Crystal  Symmetry  System  Method  Result
BaSi2O5  Pnma  interstitial H  r²SCAN, against HSE06's band edges  defect's donor level, below the conduction-band bottom 2.22 eV; defect's acceptor level, above the valence-band top 4.39 eV; defect's deepest level, from the nearer band edge 2.22 eV; formation energy of interstitial H⁺ at the valence-band top, from H2 gas -2.24 eV
ZnTe  F-43m  interstitial H  r²SCAN, against HSE06's band edges  defect's donor level, below the conduction-band bottom 1.14 eV; defect's acceptor level, above the valence-band top 1.09 eV; defect's deepest level, from the nearer band edge 1.09 eV; formation energy of interstitial H⁺ at the valence-band top 1.22 eV
WBSeS2  #160  point defect H_i  r²SCAN+rVV10, against HSE06's band edges  defect's donor level, below the conduction-band bottom 0.45 eV; defect's acceptor level, above the valence-band top 1.13 eV; defect's deepest level, from the nearer band edge 0.45 eV; formation energy of interstitial H⁺ at the valence-band top 1.61 eV
BeSiAs2  Pna21  interstitial H  r²SCAN+rVV10, against HSE06's band edges  defect's donor level, below the conduction-band bottom 1.00 eV; defect's acceptor level, above the valence-band top 0.54 eV; defect's deepest level, from the nearer band edge 0.54 eV; formation energy of interstitial H⁺ at the valence-band top 1.52 eV